Crystal; Space group; Method; Lattice parameter along the a axis [angstrom]; Cell length c [angstrom]; Mass density [g cm⁻³]; Average nearest-neighbor distance [angstrom]; Shortest Hf–neighbor distance in the first coordination shell [angstrom]; Distance from Hf to its farthest first-shell neighbor [angstrom]; measured
HfN (hafnium nitride); P63/mmc, #194; DFT-PBEsol; 3.120; 5.379; 14.10; 2.248; 2.248; 2.248; HfN (cubic, Fm-3m): density 13.9 g/cm³